Calculated properties

rutile GeO₂, vacancy-nitrogen pair (V_O–N_O), charge +2, spin 1/2, about C2v symmetry, nucleus: Ge with 4 O at 1.76 to 1.88 Å and 1 N at 1.86 Å, 1.86 Å from the atom with the most spin, mean of 2 alike; DD-PBE0 on HSE06 geometries; nuclear quadrupole coupling constant C_Q of ⁷³Ge: 44.4 MHz; spin density integrated over the atom's Voronoi cell: -0.011 electrons
β-Si₃N₄, germanium atom occupying a nitrogen lattice site (Ge_N), charge -2, spin 1/2, on the N site with 3 Si at a mean 1.74 Å, about Cs symmetry, nucleus: Ge with 3 Si at 2.19 to 2.22 Å, part of the defect, 2.19 Å from the atom with the most spin; PBEsol on HSE06 geometries (remark: this charge is never the stable one); nuclear quadrupole coupling constant C_Q of ⁷³Ge: 48.0 MHz; spin density integrated over the atom's Voronoi cell: 0.006 electrons